DFT (PBEsol) run on LaCo₁₂ [I4/mmm] finished: V/N = 12.0 Å3/atom
r2SCAN meta-GGA run on HfFeAl₅ [P4/mmm] finished: V/N = 15.8 Å3/atom
r2SCAN meta-GGA run on La6Co2Pt [P-31m] finished: V/N = 33.2 Å3/atom
DFT (PBEsol) run on TaNb [Pmm2] finished: V/N = 17.6 Å3/atom